At the MACE-MPA-0 (machine-learned potential) level, Y2ZrO5 [Cmcm] shows a lowest optical phonon at the zone centre (negative if imaginary) of 87.76 cm⁻¹.
According to WC, Pb2CGe [R3m, No. 160] has a lowest optical phonon at the zone centre (negative if imaginary) of 37.54 cm⁻¹.
According to GGA-PBEsol, ZnCdS2 [P3m1, No. 156] has a lowest optical phonon at the zone centre (negative if imaginary) of 49.19 cm⁻¹ and a mean electronic relative permittivity of 6.188.
At the MEAM (force field) level, L10 CuNi [P4/mmm] (+1% uniaxial strain along [100]) shows a lowest optical phonon at the zone centre (negative if imaginary) of 186.1 cm⁻¹.